Calculated properties

uncovered (111) face of copper, C atom (bonded to 3 H and C; one of 2 alike) of intact adsorbed HNEt2, adsorbed at a surface density of 1.14 × 10¹⁴ per cm² by r2SCAN ΔSCF on r2SCAN+rVV10 geometries (remark: not checked against measurements) -> initial-state part of the C 1s shift (relative to C bonded to 3 H and C in gaseous HNEt2, after adding the adsorbate-free surface's work function) 1.39 eV
uncovered (111) face of nickel, adsorbed product of the step N2H4 → NH2* + NH2* (N2H4 dissociates at its N-N bond), adsorbed at a surface density of 1.20 × 10¹⁴ per cm² by r2SCAN on r2SCAN+rVV10 geometries (remark: the product may have lower forms) -> surface work function in the presence of the adsorbate 4.04 eV
HfO2 in Pca21, F on O's site next to N on O's site, charge +1, spin 1/2, on the O site with 3 Hf at a mean 2.10 Å and the O site with 3 Hf at a mean 2.10 Å, about C1 symmetry, nucleus: O with 3 Hf at 2.03 to 2.15 Å, 2.81 Å from the atom with the most spin by r2SCAN on HSE06 geometries (remark: the electron may be partly the host's own; in a test radical the isotropic part was over 25% off the all-electron value) -> isotropic hyperfine parameter a for ¹⁷O -10.3 MHz, ¹⁷O anisotropic HFCC A_aniso (A∥ = A_iso + 2A_aniso) -4.22 MHz
TaF* dissociation to Ta* + F* on Al-terminated Al3Ta(110) at a preadsorbed C density of 9.3 nm⁻², lateral cell area: 1.4 nm² by harmonic transition-state theory on rev-vdW-DF2 (remark: this method missed its lab check on clean surfaces' barriers; the surface itself rearranges; the layer rearranges into a lower form than its reference; the layer has a lower arrangement that the search missed; the barrier may be too high, as the path starts above the reactants' lowest state; the saddle has no imaginary mode on a rigid slab; counts from the reactant's rearranged layer; the top may be too high, as its layer is in a higher form than the reactant's; the search may have missed a lower arrangement of the layer; may include a further rebuilding of the surface; the barrier may be too low, as DFT didn't follow the whole path) -> log10 kb (s⁻¹ per site, unit coverages) at 300 °C -8.6
2H-molybdenum diselenide in #194, K in an interstitial position (K_i) by r2SCAN+rVV10 -> nearest-neighbor K-Se distance (charge state +1) 2.75 angstrom
reaction Ru(dmpd)2* → Ru(dmpd)* + dmpd* on Ru(0001), dmpd: 2,4-dimethylpentadienyl by harmonic transition-state theory on optB88-vdW//rev-vdW-DF2 (remark: the same calculation in rev-vdW-DF2 missed its lab check on barriers; the path may rise further; only an estimate, as no saddle converged) -> log10 of the forward rate constant in s⁻¹ at 200 °C 9.7, log10 of the forward rate constant in s⁻¹ at 300 °C 10.1, log10 of the forward rate constant in s⁻¹ at 400 °C 10.4, log10 kb (s⁻¹ per site, unit coverages) at 300 °C -14.3, log10 of the reactive uptake coefficient per gas-surface collision at T = 300 °C 0.0
ruthenium monosilicide (RuSi) in #221, Al substituting for Si (Al_Si) by PBEsol on r2SCAN geometries (remark: not checked against measurements) -> solution energy of Al relative to bulk Al and bulk Si -0.47 eV
diamond cubic silicon in #227, Bi-Bi pair (Bi_Si–Bi_Si), spin state with total moment 0 μB for defect charge +2 and 1 μB for defect charge +1 by DD-r2SCAN (remark: one charge is never the lowest (negative U); the pair isn't bound at some charges) -> (+2/+1) defect level above the top of the valence band 0.76 eV, (+2/+1) defect level below the bottom of the conduction band 0.39 eV
c-boron nitride, S-vacancy pair (S_N–Vac_B), charge -1, spin 1/2, about C3v symmetry, nucleus: N with 3 B at 1.49 to 1.51 Å, 2.35 Å from the atom with the most spin, mean of 3 alike by r2SCAN on HSE06 geometries (remark: in a test radical the isotropic part was over 25% off the all-electron value) -> a_iso(¹⁴N) 26.3 MHz, dipolar hyperfine coupling T of ¹⁴N (A∥ = A_iso + 2T) 8.87 MHz
SiH3SiH2SiH2 adsorbed on Ni/Si-terminated NiSi(111) precovered with 0.6 iPr-dad per nm², 1.54 nm² cell, iPr-dad: 1,4-diisopropyl-1,4-diazabutadiene by rev-vdW-DF2 (remark: this method missed its lab check on clean surfaces) -> formation energy w.r.t. SiH4(g) + H2(g) -1.15 eV
non-crystalline Si3N4 with surface concentrations [NH2] = 4.3 nm⁻² and [NH] = 4.3 nm⁻², etch step (*N)2(*NH)Si(NH2) + HF(g) + H2O(g) → (*N)2(*NH)SiF + H2O(g) + NH3(g) (HF replacing NH2, with H2O as the proton's relay), reaction site: Si, initial bonds to N: 1.71, 1.71, 1.81 and 1.85 Å, bond broken: 1.71 Å, cell area: 1.16 nm² by HSE06-D3(BJ)//r2SCAN+rVV10 (remark: its edge-sharing tetrahedra may be unusually reactive; one patch of a glass that a learned potential made; one site of one small amorphous model; the surface is metastable, as it has a lower form) -> calculated HOMO–LUMO gap of the thin slab after the step (including surface states, any gaseous product removed) 4.54 eV, position of the slab's highest occupied electronic level after the step and loss of any gaseous product (vacuum level set to zero) -5.39 eV, E_LUMO of the reacted slab (E_vac = 0, any gas product removed) -0.85 eV
reaction C2* → 2 C* on Al/Co-terminated CoAl(110) precovered with 14.3 Al per nm², lateral cell area: 0.91 nm² by harmonic transition-state theory on rev-vdW-DF2 (remark: this method missed its lab check on clean surfaces' barriers; the surface itself rearranges; the barrier may be too high, as the path starts above the reactants' lowest state) -> log10 kb (s⁻¹ per site, unit coverages) at 300 °C -1.8
reactant complex of the gas-phase ligand exchange Ir(cod)Cp + AlCl3 → Ir(cod)Cl + AlCpCl2, singlet; cod: 1,5-cyclooctadiene by ωB97X-D3(BJ) -> Al-C internuclear distance for the bond formed in going from reactants to products 2.19 angstrom, Mayer bond order of the Al–C bond formed in the reaction 0.53
polar orthorhombic HfO2 (space group 29) with cation-site Ho at 12.5% and compensating O vacancies on 3.12% of the O sublattice, no applied stress, Hf28Ho4O62 quasirandom supercell (one configuration), homogeneous reversal via polar-spacer layer interchange by DFT (r2SCAN) (remark: the same calculation in r2SCAN+rVV10 missed its lab check; real films switch at far lower fields) -> intrinsic coercive field from the maximum slope of the switching path, forward 9.9 MV/cm, intrinsic coercive field from the maximum slope of the switching path, backward 3.8 MV/cm
CH3CCCCH2 adsorbate on the RhAl(110) slab with mixed Al–Rh termination and a pre-existing adlayer of 4.9 AlCl units per nm², lateral cell area: 1.01 nm² by RPBE//rev-vdW-DF2 (remark: the same calculation in rev-vdW-DF2 missed its lab check on clean surfaces; an adsorbed state may be short-lived) -> formation energy w.r.t. CH4(g) + H2(g) 8.76 eV, change in E_ads with respect to the pristine surface (positive = less strongly bound) 1.49 eV
first reaction intermediate formed when H3PO4 breaks the W-O bond of WO2(OH)-OWO2OH (a model cluster for WO3) in water, 1 further explicit water, etchant at 1 mol/L, a path on which the metal first binds the new group; at this point: with the bond whole and a new group other than water on the metal by ωB97M-V/SMD//B3LYP-D4 -> Wiberg index of the scissile W–O bond to the leaving group 0.66, q_IAO(central W) 2.14 e, IAO partial charge of the leaving oxygen atom -0.80 e